SevenNet-0 (machine-learned potential) gives Co2Mg3Y4 in P2/m, No. 10 (+1.5% strain along [100], no Poisson relaxation) an elastic strain energy of 1.191 meV per atom and a uniaxial tensile stress (negative in compression) of 1.034 GPa.

PET-OMat-S (machine-learned potential) gives B20 GeRu in P2_13, No. 198 (uniaxially strained by +0.75% along [001]) an elastic strain energy of 0.350 meV per atom and a uniaxial tensile stress (negative in compression) of 0.961 GPa.

SOGGA predicts that Cd2Pb3S8Sn3 in Pmm2, No. 25 (uniaxially strained by +1% along [100]) has an elastic strain energy of 0.429 meV per atom and a uniaxial tensile stress (negative in compression) of 0.641 GPa.

r2SCAN+D3(BJ) predicts that Hf2PtSe3Te3 in Cm (+0.8% uniaxial strain along [100]) has an elastic strain energy of 0.121 meV per atom and a uniaxial tensile stress (negative in compression) of 0.221 GPa.

r2SCAN gives double perovskite La2NaO6Ta (biaxial ε∥ = +2.4%, (100) plane) an elastic strain energy of 9.426 meV per atom and an average in-plane normal stress (+ tensile, − compressive) of 4.612 GPa.

MACE-MPA-0 (machine-learned potential) gives Co3Fe2Ga in P-3m1, No. 164 (+3% biaxial strain in (0001), no Poisson relaxation) an elastic strain energy of 31.14 meV per atom and an average in-plane normal stress (+ tensile, − compressive) of 13.09 GPa.

rigid-ion Morse (force field) gives ScCr2AlO6 in R3 (-0.8% uniaxial strain along [0001]) an elastic strain energy of 0.550 meV per atom and a uniaxial tensile stress (negative in compression) of -2.218 GPa.

B3LYP+SOC predicts that UNi5 in F-43m (+3% biaxial strain in the (001) plane, other dimensions held) has an elastic strain energy of 25.93 meV per atom and an average in-plane normal stress (+ tensile, − compressive) of 9.822 GPa.

PET-OMat-S (machine-learned potential) gives SiO2 in P6322 (-1.6% uniaxial strain along [0001]) an elastic strain energy of 2.695 meV per atom and a uniaxial tensile stress (negative in compression) of -3.346 GPa.

MS-PBEl gives RuScZn5 in P4/mmm, No. 123 (biaxial ε∥ = -2.4%, (001) plane) (remark: doubtful: the differences between the cells may be largely numerical noise or rounding) an elastic strain energy of 5.285 meV per atom and an average in-plane normal stress (+ tensile, − compressive) of -2.038 GPa.

SevenNet-l3i5 (machine-learned potential) predicts that Ag4Al3GaTe8 in Cm, No. 8 (uniaxially strained by -1.5% along [001]) has an elastic strain energy of 0.780 meV per atom and a uniaxial tensile stress (negative in compression) of -0.521 GPa.

r2SCAN gives Hg2S3TeZn2 in R3m, No. 160 (biaxial ε∥ = +1%, (11-20) plane) an elastic strain energy of 1.210 meV per atom and an average in-plane normal stress (+ tensile, − compressive) of 0.890 GPa.

r2SCAN-L predicts that Be2Hg2SeTe3 in P3m1, No. 156 (biaxial ε∥ = +1.6%, (10-10) plane) has an elastic strain energy of 3.753 meV per atom and an average in-plane normal stress (+ tensile, − compressive) of 1.396 GPa.

CHGNet 0.3.0 (machine-learned potential) predicts that Co3U in R-3m, No. 166 (+4.5% biaxial strain in (0001), no Poisson relaxation) has an elastic strain energy of 51.22 meV per atom and an average in-plane normal stress (+ tensile, − compressive) of 12.23 GPa.

LDA gives calcite-type indium(III) borate (uniaxially strained by -1% along [1-100]) an elastic strain energy of 0.744 meV per atom and a uniaxial tensile stress (negative in compression) of -2.291 GPa.

HSE06 gives Al4Ni5W in P4/mmm, No. 123 (biaxial ε∥ = -1.5%, (001) plane) (remark: doubtful) an elastic strain energy of 2.464 meV per atom.

CHGNet 0.3.0 (machine-learned potential) predicts that CoMn in P3m1, No. 156 (biaxial ε∥ = +2.4%, (10-10) plane) has an elastic strain energy of 7.210 meV per atom and an average in-plane normal stress (+ tensile, − compressive) of 4.306 GPa.

PET-OMat-S (machine-learned potential) gives Cu3Ti2 in I4/mmm, No. 139 ([001]–[100] shear strain: +1.5%) an elastic strain energy of 0.727 meV per atom and a shearing stress (τ) of 1.112 GPa.

r2SCAN predicts that InO4W in P-3m1, No. 164 (biaxial ε∥ = -2%, (10-10) plane) has an elastic strain energy of 3.446 meV per atom and an average in-plane normal stress (+ tensile, − compressive) of -1.285 GPa.

MACE-MPA-0 (machine-learned potential) gives ClEuF in P4/nmm, No. 129 (uniaxially strained by +2% along [001]) an elastic strain energy of 1.151 meV per atom and a uniaxial tensile stress (negative in compression) of 0.860 GPa.

r2SCAN gives ZnAl2O4 spinel in Fd-3m (+1.5% shear strain between [001] and [110]) an elastic strain energy of 0.998 meV per atom and a shearing stress (τ) of 2.267 GPa.

r2SCAN predicts that orthorhombic molybdenum monoboride (uniaxially strained by -1.6% along [010]) has an elastic strain energy of 3.653 meV per atom and a uniaxial tensile stress (negative in compression) of -7.215 GPa.

EAM (force field) predicts that L10 FeNi in P4/mmm, No. 123 ([001]–[100] shear strain: +2.25%) has an elastic strain energy of 5.398 meV per atom and a shearing stress (τ) of 7.433 GPa.

PBEsol predicts that NbWFe2Co8 in P-4m2 (+2.25% biaxial strain in the (100) plane, other dimensions held) (remark: doubtful) has an elastic strain energy of 18.70 meV per atom.

PET-MAD-S 1.6 (machine-learned potential) predicts that CGeSiSn in I2_12_12_1, No. 24 (uniaxially strained by +1% along [010]) has an elastic strain energy of 0.890 meV per atom and a uniaxial tensile stress (negative in compression) of 1.522 GPa.

PET-OMAD-S+D3(BJ) (machine-learned potential) predicts that AlAsSSi in P3m1, No. 156 (biaxial ε∥ = -1%, (0001) plane) has an elastic strain energy of 1.698 meV per atom and an average in-plane normal stress (+ tensile, − compressive) of -1.356 GPa.

PET-MAD-S 1.6 (machine-learned potential) gives SrCa3Po4 in Pm-3m (+1.5% biaxial strain in the (110) plane, other dimensions held) an elastic strain energy of 4.266 meV per atom and an average in-plane normal stress (+ tensile, − compressive) of 1.235 GPa.

PET-OMat-S (machine-learned potential) predicts that cubic stannous telluride (uniaxially strained by +0.5% along [111]) has an elastic strain energy of 0.080 meV per atom and a uniaxial tensile stress (negative in compression) of 0.155 GPa.

PET-OMat-S (machine-learned potential) predicts that Ti2SiGe in Pmmm (+1.5% shear strain between [001] and [100]) has an elastic strain energy of 0.476 meV per atom and a shearing stress (τ) of 0.664 GPa.

rVV10 predicts that 1T-PtS2 in P-3m1 (+3.38% shear strain between [1-100] and [0001]) has an elastic strain energy of 1.761 meV per atom and a shearing stress (τ) of 0.845 GPa.

PET-MAD-S 1.6 (machine-learned potential) predicts that CCu3S4 in I-42m, No. 121 (uniaxially strained by -1% along [001]) has an elastic strain energy of 0.371 meV per atom and a uniaxial tensile stress (negative in compression) of -0.771 GPa.

SevenNet-0 (machine-learned potential) predicts that Ag2Pd5Te in I4mm, No. 107 (+2.4% strain along [001], no Poisson relaxation) has an elastic strain energy of 4.690 meV per atom and a uniaxial tensile stress (negative in compression) of 3.580 GPa.